Calculated properties

With r2SCAN+rVV10, we obtain for ClHf4S7 (space group P3m1) a crystallographic density Dx of 6.07 g/cm3, a ΔE vs. competing phases of 34 meV per atom, a cohesion energy of 5.94 eV per atom and an electronic DOS g(EF) of 0.38 per eV per atom.
Calculations on Sc3O4 (space group Pm-3m) with DFT-PBEsol yield a crystallographic density Dx of 4.18 g/cm3, a ΔE vs. competing phases of 173 meV per atom and an electronic DOS g(EF) of 0.18 per eV per atom.
Calculations on C2Sc3 (space group P-3m1) with r2SCAN+D4 yield a crystallographic density Dx of 3.21 g/cm3 and an electronic DOS g(EF) of 0.343 per eV per atom.
Calculations on BMgP3Si (space group Cc) with DFT-r2SCAN yield a crystallographic density Dx of 2.49 g/cm3, a ΔE vs. competing phases of 143 meV per atom and a cohesion energy of 4.16 eV per atom.
With DFT-r2SCAN, we obtain for BaGe2Sb2 (space group P4_2mc) a crystallographic density Dx of 5.51 g/cm3, a cohesion energy of 3.43 eV per atom and an electronic DOS g(EF) of 0.093 per eV per atom.
With r2SCAN+D4, we obtain for Cu2Li4Te3 (space group P-3m1) a crystallographic density Dx of 4.77 g/cm3 and a ΔE vs. competing phases of 79 meV per atom.
Calculations on CoMnSi4 (space group I4_1/acd) with DFT-r2SCAN yield a crystallographic density Dx of 5.06 g/cm3, a ΔE vs. competing phases of 21 meV per atom and a cohesion energy of 4.74 eV per atom.
With r2SCAN+rVV10, we obtain for Cs2HgSiTe4 (space group Fddd) a crystallographic density Dx of 5.18 g/cm3, a ΔE vs. competing phases of -2 meV per atom and a cohesion energy of 2.83 eV per atom.
With r2SCAN+rVV10, we obtain for Hg2MgS3 (space group Imm2) a crystallographic density Dx of 5.90 g/cm3, a ΔE vs. competing phases of 54 meV per atom and a cohesion energy of 2.76 eV per atom.
With DFT-r2SCAN, we obtain for Ba2C6N (space group P-3m1) a crystallographic density Dx of 4.44 g/cm3, a ΔE vs. competing phases of 35 meV per atom, a cohesion energy of 6.34 eV per atom and an electronic DOS g(EF) of 0.17 per eV per atom.
Calculations on cubic CdSe (space group F-43m) with r2SCAN+rVV10 yield a crystallographic density Dx of 5.60 g/cm3, a ΔE vs. competing phases of -376 meV per atom and a cohesion energy of 2.74 eV per atom. As measured, it has a density of 5.67 g/cm³ (zincblende). As measured, CdSe (P63mc) has a cohesive energy of 2.46 eV per atom (Born-Haber cycle).
Calculations on CaBeBCN (space group Fmmm) with DFT-r2SCAN yield a crystallographic density Dx of 2.69 g/cm3, a ΔE vs. competing phases of 73 meV per atom and a cohesion energy of 5.67 eV per atom.